DFT results

[r²SCAN, for the best-conducting or the mean polarisation] YW2O6 (space group Pmc21): photon energy at which the interband ε2 reaches 1 for the best-conducting or the mean polarization = 0.34 eV
[r²SCAN+rVV10, for the best-conducting or the mean polarisation] Ba4Bi3HgO12 (space group R-3): photon energy at which the interband ε2 reaches 1 for the best-conducting or the mean polarization = 1.60 eV, lowest plasmon energy (best-conducting or mean polarization) = 1.01 eV
[r²SCAN+rVV10, for the best-conducting or the mean polarisation] PaC (space group Fm-3m): photon energy at which the interband ε2 reaches 1 for the best-conducting or the mean polarization = 0.92 eV
[r²SCAN+rVV10, for the best-conducting or the mean polarisation] La2MgNS2 (space group P-3m1): photon energy at which the interband ε2 reaches 1 for the best-conducting or the mean polarization = 0.89 eV
[r²SCAN, for the best-conducting or the mean polarisation] CaZr2N3 (space group P-3m1): photon energy at which the interband ε2 reaches 1 for the best-conducting or the mean polarization = 0.65 eV, lowest plasmon energy (best-conducting or mean polarization) = 1.84 eV
[r²SCAN, for the best-conducting or the mean polarisation] Ag6NiGe2O6 (space group P-31m): photon energy at which the interband ε2 reaches 1 for the best-conducting or the mean polarization = 3.08 eV, lowest plasmon energy (best-conducting or mean polarization) = 2.41 eV
[r²SCAN, for the best-conducting or the mean polarisation] Bi4Sc2In6Ga4O21 (space group Cm): photon energy at which the interband ε2 reaches 1 for the best-conducting or the mean polarization = 2.09 eV, lowest plasmon energy (best-conducting or mean polarization) = 1.89 eV
[r²SCAN, for the best-conducting or the mean polarisation] HgSnS (space group P2_1/m): photon energy at which the interband ε2 reaches 1 for the best-conducting or the mean polarization = 0.34 eV
[r²SCAN, for the best-conducting or the mean polarisation] Sr2LaO3 (space group P-3m1): photon energy at which the interband ε2 reaches 1 for the best-conducting or the mean polarization = 0.86 eV, lowest plasmon energy (best-conducting or mean polarization) = 2.06 eV
[r²SCAN+D4, for the best-conducting or the mean polarisation] Y3N2 (space group R-3m): photon energy at which the interband ε2 reaches 1 for the best-conducting or the mean polarization = 0.37 eV
[r²SCAN, for the best-conducting or the mean polarisation] Na2Sb5O12 (space group R3): photon energy at which the interband ε2 reaches 1 for the best-conducting or the mean polarization = 1.48 eV, lowest plasmon energy (best-conducting or mean polarization) = 0.32 eV
[r²SCAN, for the best-conducting or the mean polarisation] Sr3NdO4 (space group Pm-3m): photon energy at which the interband ε2 reaches 1 for the best-conducting or the mean polarization = 1.41 eV, lowest plasmon energy (best-conducting or mean polarization) = 2.16 eV